Computed values

ZrTiSi2 (#47), at 8 GPa / optB88-vdW / mean atomic volume 15.6 Å3/atom
AgRu3 (Pm-3m), on the lattice of Ru3Rh / PW91 / magnetic moment 0.30 Bohr magnetons per atom
CuMgS2 (#12) / PBEsol / theoretical density 3.734 g/cm^3 / average nearest-neighbour interatomic distance 2.362 Å / unit-cell parameter a 6.890 Å / lattice parameter b 3.401 Å / c-axis length 5.973 Å / angle β between the conventional lattice vectors a and c 105.1 °
corundum-type rhodium(III) oxide / MACE-MPA-0+D3(BJ) (machine-learned potential) / mean atomic volume 10.7 Å3/atom
Mg3CdO4 (#221) / WC / theoretical smallest valence-to-conduction band gap at the same k-point 2.882 eV
PbSi5N8 (#6) / r2SCAN / theoretical band gap 1.92 eV
iron antimonate (#65), +1.2% uniaxial strain along [010] / HSE06 / largest single-site spin moment (m_max) 4.069 μB
PbCdS2 (#123), at 1.5 GPa / LDA / near-Fermi-level density of states (DOS, window half-width ≈ 0.2 eV) 0.151 states/eV per atom / mean magnitude of the group velocity on the Fermi surface 6.428 10⁵ m/s